Simulation summary

At the DFT-PBEsol level, O9Pb3SnTi2 (P4mm) (-1.6% biaxial strain in the (001) plane) shows an E_strain of 0.813 meV atom⁻¹ and an average in-plane normal stress (+ tensile, − compressive) of -0.623 GPa.

According to CHGNet 0.3.0 (machine-learned potential), InGaSb2 (P3m1) (+2% biaxial strain in the (0001) plane, other dimensions held) has an E_strain of 6.057 meV atom⁻¹ and an average in-plane normal stress (+ tensile, − compressive) of 1.361 GPa.